With HSE06 (relaxed in HSE06), we obtain for V_O defect in amorphous In-Zn oxide, In/Zn = 1/3 (153-atom sample no. 4, Fermi level at the conduction band minimum, against ½O2) (remark: a learned potential made the glass; not checked against measurements) a minimum formation energy among the sites for charge +2 of 2.19 eV and a minimum formation energy among the sites for charge 0 of 2.56 eV.
Calculations on the gas-phase dissociative electron attachment e⁻ + TaCl2(OEt) → TaCl(OEt) + Cl⁻ with PBE0-D3(BJ)//ωB97X-D3(BJ) (remark: not checked against measurements; a ground state's spin is unsure) yield a thermochemical reaction threshold ΔE(0 K) of 1.24 eV.
With RPBE on rescaled r²SCAN geometries, we obtain for a free-standing 0.64 nm thick (001) film of TiSi2 (space group Fddd) (with a the shortest axis and c the longest, 3 atomic layers, with 5.1 F atoms/nm² adsorbed in an ordered layer on the top face, 300 K, current along [1-10]) (remark: not checked against measurements; functionals differ widely on its moments) a ballistic conductance per unit width G/W of 3.64 G₀/nm, a ballistic conductance per unit area of 0.436 ×10¹⁵ S/m², a ballistic conductance per unit area relative to bulk of 0.712, an electrical conductivity normalized to the bulk value for the same constant relaxation time of 0.287 and a ballistic conductance relative to the clean film along the same crystal direction of 0.826.
Calculations on a free-standing (101) film of 8 cation layers cut from polar orthorhombic (Pca21) ZrO2 (polar axis c, with 3 H2O taken up on each face per 37 Å² cell) with r²SCAN+rVV10 (remark: not checked against measurements; includes the effect of the field from its faces' net charge; it may have no barrier to the lower form; only metastable) yield an excess normal force per unit width per face along the 5.06 Å cell edge (positive in tension) of -0.96 N/m, a half the slab's total excess 2D stress perpendicular to the 5.06 Å lattice vector (tensile positive) of -0.70 N/m and a per-face excess shear stress magnitude along the 5.06 Å cell vector of 0.50 N/m.
With HSE06 on r²SCAN geometries, we obtain for SnO₂ (tetragonal, P42/mnm) with 1.56% F occupancy of the O site (8.6×10²⁰ cm⁻³) (periodic array of neutral dopants, at the undoped r2SCAN lattice, no spin-orbit coupling) (remark: not checked against measurements) a ratio of free-electron concentration to dopant concentration of 1 and a calculated undoped host band gap of 2.827 eV.
With RPBE//rev-vdW-DF2, we obtain for the elementary step SiFI₂* + * → SiI₂* + F* on tetragonal MoSi₂(112) with Si termination (remark: not checked against measurements; a pose with a barely broken bond is lower) an energy change of the surface reaction, each species adsorbed on its own of -0.35 eV.
Calculations on the gas-phase ion-pair formation e⁻ + Ir(acac)(CO) → Ir(CO)⁺ + acac⁻ + e⁻ (acac: acetylacetonato) with r²SCAN-D4//ωB97X-D3(BJ) (remark: not checked against measurements) yield a thermochemical reaction threshold ΔE(0 K) of 9.75 eV.
With r²SCAN+rVV10, we obtain for a double Sc-for-Al substitution, as a pair, at the (101̄0)-plane 180° domain wall in wurtzite AlN (the zigzag inversion boundary IDB*, charge 0, defect at (0.333, 0.667, 0) and (-0.333, 0.333, 0.5) of the non-polar parent's cell, one defect per 93 Å² of wall, wall moving held flat) (remark: not checked against measurements) a largest overall uphill energy for the domain wall to get past the defect, easier of the two directions of 3.260 eV, an Ea for domain-wall motion past the defect (overall, hard direction) of 3.262 eV and an activation energy for motion of an equal area of pristine domain wall of 3.109 eV.
With HSE06 on r²SCAN+rVV10 geometries, we obtain for Al in place of Hf paired with a vacancy of O at the 180° domain wall on (100) in polar orthorhombic (Pca21) HfO2 (with the tetragonal pattern kept and the polar layers in register, charge +1, defect at (0, 0, 0) and (0.25, -0.25, 0.25) of the non-polar parent's cell, 3-fold O site, one defect per 51 Å² of wall) (remark: not checked against measurements; the wall slides freely from some places; the fixed cell favours places midway through a step; uncorrected for its images' field, which can attract the wall) a defect binding energy at the domain wall, where positive values favor binding of 0.218 eV.
With RPBE//rev-vdW-DF2, we obtain for CO₂_ads → CO_ads + O_ads on silicon-terminated CoSi₂(111) (remark: the barrier may be too low, as DFT didn't follow the whole path) an activation energy (Ea) relative to the adsorbed reactant state of 0.72 eV and an Ea,app (from the gas-phase reactant) of 0.79 eV.
With r²SCAN-D4//ωB97X-D3(BJ), we obtain for electron-impact ion-pair formation from gas-phase WO₂Br giving WOBr⁺ and O⁻ (remark: not checked against measurements) a thermochemical reaction threshold ΔE(0 K) of 14.17 eV.
With ωB97M-V//PBE0-D3(BJ), we obtain for the gas-phase reaction TeHI → Te + HI (remark: not checked against measurements; spin-orbit coupling is treated only roughly) a reaction enthalpy change, ΔH_rxn (298 K) of 130.6 kJ/mol, a reaction Gibbs free energy at 298 K and 1 bar of 102 kJ/mol, a reaction Gibbs free energy at 500 K and 1 bar of 82 kJ/mol and a reaction Gibbs free energy at 700 K and 1 bar of 62 kJ/mol.
With DFT (r2SCAN), we obtain for an O vacancy holding one H (charge 0; as H on metal; the missing O was bonded to 1 In, 1 Ga and 1 Zn; nearest metals Zn at 2.0 Å, Ga at 2.2 Å, In at 2.2 Å, Ga at 3.0 Å and Zn at 3.5 Å) in amorphous mixed oxide of indium, gallium and zinc in the atomic proportions 2:1:1 (remark: not checked against measurements; a learned potential made the glass; the structure isn't a minimum in HSE06; it may ionize in a larger cell; this form is never the stable one in HSE06) a square root of the second central moment of the full EPR spectrum due to In, Ga and H hyperfine interactions of 112.8 mT, a square root of the second central moment of the full EPR spectrum due to In, Ga and H hyperfine interactions without the nucleus contributing most of 19.0 mT and a spin-density participation ratio normalised to a cell of about 170 atoms of 0.032.
With rev-vdW-DF2//r²SCAN+rVV10, we obtain for the reaction Zn(CO)* + CO(g) → Zn(CO)2* at a top Zn atom (originally bonded to 5 F) on ZnF₂ (110) (1.65 nm² cell) (remark: not checked against measurements; a state may be metastable) a ΔE_rxn for the ligand-uptake step of 0.75 eV.
With CCSD(T)//ωB97X-D3(BJ), we obtain for the gas-phase ligand exchange MoO2I2 + Al(CH3)3 → MoO2(CH3)I + Al(CH3)2I (remark: not checked against measurements) an enthalpy change from reactants to products at 298 K of -30.5 kJ/mol.
Calculations on a N_O-Al_Si pair in α-quartz silicon(IV) oxide (charge 0, spin 1, about C1 symmetry) with PBEsol on HSE06 geometries yield a total aluminum spin population of 0.00 electrons, a total nitrogen spin population of 1.66 electrons, a total oxygen spin population of 0.33 electrons and a total silicon spin population of 0.02 electrons.